Simulation summary

* Ca2LaGa4 in Immm: r²SCAN bulk modulus 51 GPa
* Sr4PtCu3 in Pmm2: PBEsol bulk modulus 35 GPa
* Ti₃Sc₂Ge₄ in P2₁/c, No. 14: r²SCAN bulk modulus 114 GPa
* Sn₄Au₃Li in P6₃mc, No. 186: r²SCAN bulk modulus 72 GPa
* Fe₂HoSi₂ in I4/mmm, No. 139: r²SCAN bulk modulus 132 GPa
* Hf2ZrO in Cc: r²SCAN bulk modulus 152 GPa
* In₂Bi₂Te₅ in P-3m1, No. 164: r²SCAN+rVV10 bulk modulus 35 GPa
* ZnMn₂N in Cmcm, No. 63: r²SCAN bulk modulus 101 GPa
* Gd₂GeO₅ in P2₁/c, No. 14: r²SCAN bulk modulus 114 GPa
* AgPdMg₂ in P4/mmm, No. 123: r²SCAN bulk modulus 83 GPa
* Sr3Sc(BO3)3 in R-3: r²SCAN bulk modulus 88 GPa
* LaVN3 in P21/c: r²SCAN bulk modulus 95 GPa
* monoclinic FeAsO4 in P21/c: r²SCAN bulk modulus 82 GPa
* MoBa₃N₃ in P6₃/m, No. 176: r²SCAN bulk modulus 39 GPa
* Y2AgZn16 in R3m: r²SCAN bulk modulus 96 GPa
* Mn₃WB₄ in Pm, No. 6: r²SCAN bulk modulus 255 GPa
* AlPtAc in Pnma, No. 62: r²SCAN bulk modulus 62 GPa
* La2Te in I4/mmm: r²SCAN+rVV10 bulk modulus 58 GPa
* MnNi6As in Fm-3m: r²SCAN+rVV10 bulk modulus 198 GPa
* copper magnesium tin selenide in I-42m, No. 121: r²SCAN bulk modulus 59 GPa
* Zn₂Zr₄O in C2/m, No. 12: r²SCAN bulk modulus 131 GPa
* GaInMgS₄ in I-4, No. 82: r²SCAN+rVV10 bulk modulus 41 GPa
* CaSb₃ in P-1, No. 2: r²SCAN bulk modulus 35 GPa
* Sc₃Ge₄ in Cmcm, No. 63: PBEsol bulk modulus 92 GPa